| crystal | symmetry | system | method | result |
|---|---|---|---|---|
| WMnFeGa | P4222 | - | LAK | density of states within about 0.4 eV of the Fermi level 0.301 states/eV per atom |
| ScU3Cu8Si8 | I4mm | ε_biax = +3% in the (001) plane | DFT-PBEsol | volume 15.3 Å³ per atom |
| Ni3AuIn2 | P6/mmm | - | DFT (LDA) | elastic constant C33 239.5 GPa; elastic constant C44 42.47 GPa; Poisson's ratio (Hill average) 0.346; longitudinal speed of sound in a polycrystal 4.424 km/s; transverse speed of sound in a polycrystal 2.148 km/s; elastic Debye temperature 286.1 K |
| PbCdSnTe3 | P3m1 | +1.2% biaxial strain in the (0001) plane | DFT (r2SCAN) | volume 32.1 Å³ per atom |
| CuScSeTe | R3m | - | hybrid DFT (HSE06) | calculated band gap 0.79 eV |
| CrSeBr | C2/m | uud spin arrangement | LDA+U | net moment 0.33 μB per atom |
| M-type LuTaO4 | C2/c | +1% biaxial strain in the (100) plane | DFT (r2SCAN) | hole mass (harmonic mean over directions) 1.764 m_e; energy relative to the unstrained cell 2.077 meV/atom; mean in-plane stress, positive in tension 3.303 GPa |
| CdSr2IrO5 | Immm | - | DFT (LDA) | density of states within about 0.2 eV of the Fermi level 0.330 states/eV per atom |
| W2CoIr | Pmma | ε_biax = -2.25% in the (010) plane | DFT (r2SCAN) | volume 13.6 Å³ per atom |
| V3S2Te4 | P3m1 | in the unit cell of Nb3S2Te4 | r2SCAN+rVV10 | density of states within about 0.2 eV of the Fermi level 0.295 states/eV per atom; spin polarisation near the Fermi level 35.94 %; largest spin moment on one atom 1.451 μB |
| HgCuO | P21/m | - | MACE-MPA-0 (machine-learned potential) | lowest optical phonon at the zone centre (negative if imaginary) -26.07 cm⁻¹ |
| In2Ga3Al3As8 | P3m1 | ε_biax = -0.8% in the (10-10) plane | DFT-PBEsol | energy relative to the unstrained cell 1.388 meV/atom; mean in-plane stress, positive in tension -1.100 GPa |
| In2AlGaSe4 | P1 | ε_biax = -0.8% in the (010) plane | hybrid DFT (HSE06) | calculated band gap 0.70 eV |
| SnSi2O6 | C222 | ε_biax = +1.2% in the (001) plane | DFT (r2SCAN) | lattice constant a 5.251 Å; lattice constant b 9.669 Å; lattice constant c 5.775 Å; density 3.068 g/cm³; mean distance to the nearest neighbour 1.649 Å; shortest distance from O to its first shell of neighbours 1.612 Å |
| Y3ScPt4Ag4 | Cm | uniaxial strain ε = +3.6% along [100] | hybrid DFT (HSE06) | calculated band gap 0.00 eV |
| B2AsSb | R3m | - | DFT (r2SCAN) | bulk modulus 118 GPa |